[r2SCAN+rVV10] fluorinated β-Ga2O3(010), with 2.9 terminal F and 8.7 bridging F per nm², band of the antisymmetric Ga-F stretch of F bonded to two Ga (4 modes per cell), simulation cell of 1.4 nm²: mean bond distance of the stretching bonds = 1.852 Å
[PBEsol ΔSCF on r2SCAN+rVV10 geometries] pristine GaN(10-10), surface Ga atom (bonded to 4 N, and to Al of the adsorbate; 1.1 Å below the adsorbate-free surface's top heavy atom) beside reacted AlCl3 (split into AlCl2 (on Ga and N) and Cl (on Ga)), coverage 1.01 × 10¹⁴ cm⁻² (remark: its lab check passed, but had no case like this; other products may be lower): binding energy offset of the gallium 2p3/2 photoemission peak from the substrate's own peak = 0.20 eV
[optB88-vdW on rev-vdW-DF2 geometries] Al2O3(1-102) (α phase, clean surface), ordered monolayer of the phosphonic acid C8H19O3P (R-PO(OH)2 → RPO3H* + H*, R = octyl, H* on a surface anion) (remark: this kind of calculation missed its lab check; at one density or more, protons moved, so the layer isn't quite the equation's product): preferred areal density based on per-molecule energy (2.74 versus 4.11) = 4.11 molecules/nm²
[harmonic transition-state theory on RPBE//rev-vdW-DF2] Si2H6(ads) → SiH3SiH2(ads) + H(ads) on Si-terminated IrSi(011), axes b < a < c, at an Cl precoverage of 8.9 nm⁻², A = 1.57 nm²: log10 of the reverse rate constant in s⁻¹ at 300 °C, per site at unit coverages = -7.5, base-10 logarithm of the reaction probability per incident gas molecule at 300 °C, if not blocked by the layer = -22.9